Computed values

## an isolated pair of neutral Al and Y atoms, lowest electronic state found, relative to the separate atoms
scalar-relativistic MP2 results
remark: not checked against measurements
E_int at R = 0.6 Å: 584.0 eV
E_int at R = 0.7 Å: 351.0 eV
E_int at R = 0.8 Å: 227.8 eV
E_int at R = 0.9 Å: 155.7 eV
E_int at R = 1 Å: 107.5 eV
E_int at R = 1.1 Å: 74.13 eV

## an isolated pair of neutral Si and Re atoms, lowest electronic state found, relative to the separate atoms
scalar-relativistic LDA results
remark: not checked against measurements; lacks spin-orbit coupling, which matters here
E_int at R = 0.9 Å: 182.0 eV
E_int at R = 1 Å: 113.1 eV
E_int at R = 1.1 Å: 70.59 eV
E_int at R = 1.2 Å: 44.37 eV
E_int at R = 1.3 Å: 27.44 eV
E_int at R = 1.4 Å: 15.96 eV